DFT results

Compound; Symmetry; Case; Functional; Remark; Result
Rh(CH₂CHCH₂)(CH₂CHCH)* → Rh(CH₂CHCH₂)* + CH₂CHCH* on the Al/Rh-terminated RhAl(110) surface with 11.9 preadsorbed Al atoms/nm²; -; A = 1.01 nm²; harmonic transition-state theory on RPBE//rev-vdW-DF2; DFT didn't follow the whole path; "decadic logarithm of the forward rate coefficient in s⁻¹ at 200 °C 9.1; decadic logarithm of the forward rate coefficient in s⁻¹ at 300 °C 9.8; decadic logarithm of the forward rate coefficient in s⁻¹ at 400 °C 10.3; log10 of the backward rate constant in site⁻¹ s⁻¹ at 300 °C and unit coverages -4.7"
orthorhombic Mo₂C (dimolybdenum carbide); Pbcn; zinc impurity atoms dissolved, chemical-potential range limited by precipitation of the pure elements or by vacancies forming spontaneously, without other compounds as competing phases; DFT-r2SCAN; not checked against measurements; "Q_int (equilibrium, Mo-rich, from the most stable site) 4.33 eV; Q_int (equilibrium, C-rich, from the most stable site) 4.58 eV"
bare, unpassivated (11̄02) surface of the α polymorph of Al₂O₃; -; "C atom (in C5H7O2; bonded to O and 2 C; one of 2 alike) of reacted acetylacetone (enol) (split into C5H7O2 (on Al) and H (on O)), surface coverage 0.82 nm⁻²"; PBEsol ΔSCF on r2SCAN+rVV10 geometries; "other products may be lower; less sure, as electrons probably drifted into a level that the hole pulls down"; EB(C 1s) (adsorbate-free surface E_vac = 0, calibrated to one experimental line) 292.24 eV
non-crystalline In–Ga–Zn oxide with [In]:[Ga]:[Zn] = 4:1:1; -; "O atom (bonded to 2 In and 1 Ga; 3.52 Å from the defect) at interstitial H (charge -1; as H on metal; nearest metals In at 1.8 Å, Zn at 2.0 Å, In at 2.6 Å, Ga at 3.0 Å and Ga at 3.2 Å)"; HSE06 on r2SCAN geometries; "such values missed their lab check; a learned potential made the glass; usually not the lowest form at this charge"; ¹⁷O quadrupolar coupling constant C_Q 5.73 MHz